Calculated properties

compound, symmetry, system, functional, remark, result
K₃Ca(HPO₄)(PO₄), Cm, -, HSE06+D3, -, cell volume per atom 13.5 Å3/atom
Ag₃TaS₄, P-43m, "temperature: 600, carriers: electrons, doping: 19", r²SCAN, -, longitudinal elastic modulus (AMSET input) 38 GPa
Al₃BN₄, Cm, -, r²SCAN, -, density ρ 3.31 g/cc; energy relative to competing phases 261 meV/atom; E_coh 5.82 eV per atom
CuIn₅Te₈, P-42m, -, "strained cells' levels (r2SCAN, without spin-orbit coupling)", -, deformation potential E_def of the valence band 1.4 eV
BaCu2O2, I41/amd, (001) surface, r2SCAN+U, -, E_surf 0.80 J/m²
HfAg₃, P4/nmm, -, r²SCAN, -, spin polarization P of the electric current (P < 0 for minority spin) 0.00 %; lowest Drude plasma frequency in any crystal direction 4.67 eV; highest Drude plasma frequency along any direction 5.22 eV; ρ_0λ 15.0 10⁻¹⁶ Ω m²; product of bulk resistivity and mean free path along the most favourable axis 14.7 10⁻¹⁶ Ω m²; ρ × λ (worst-case axis) 15.6 10⁻¹⁶ Ω m²
Zr₃SbN, Cmcm, -, "Ziman's formula (on r2SCAN's electron-phonon coupling, with PBEsol's spin-orbit correction)", -, "temperature coefficient of the phonon-limited resistivity at room temperature (r2SCAN, with any spin-orbit correction) 0.380 % per K"
HfSnO₄, P2/c, -, "a calculation of effective masses (r2SCAN on HSE06's structure, without spin-orbit coupling)", -, "m*_DOS,e 0.50 mₑ; m*_DOS,h 4.50 mₑ; avg. m_h* 2.83 mₑ; minimum energy separation to the next conduction band for states near the CBM 1.12 eV; electron effective mass in the lightest direction 0.40 mₑ; electron effective mass in the heaviest direction 0.90 mₑ"
NiCr₂S₄, C2/m, -, Boltzmann equation in r2SCAN, without scattering by spins, "κ_ph anisotropy ratio (max/min, 300 K, r2SCAN-BTE) 1.73; lowest directional κ_L at room temperature (r2SCAN, phonon BTE) 4.59 W m⁻¹ K⁻¹; isotropic average of the lattice thermal conductivity at room temperature at the r2SCAN level 6.35 W m⁻¹ K⁻¹"
HfW(2 1 0), Pm-3m, -, r²SCAN, -, WF 3.64 eV
LaZrPt, P4/nmm, -, r2SCAN+D4, -, cell volume per atom 25.8 Å3/atom
FeCo3B4, Pm, -, r²SCAN, -, density ρ 7.46 g/cc; energy relative to competing phases 26 meV/atom; E_coh 5.71 eV per atom; N(E_F) 0.27 per eV per atom
Sm₃TiSb₅, P6₃/mcm, -, "Meep, on r2SCAN", -, WGP extinction ratio at 365 nm 31.2 dB; wire grid polarizer transmission (365 nm) 65 %
monoclinic LuAM(0 1 1), -, -, r2SCAN+rVV10, -, E_surf 1.67 J/m²
HfGe, Pnma, -, r²SCAN, -, magnetic moment 0.00 μB per atom
Cu₂HgSiSe₃S(0 0 1), Cm, -, r²SCAN, may be polar, E_surf 0.79 J/m²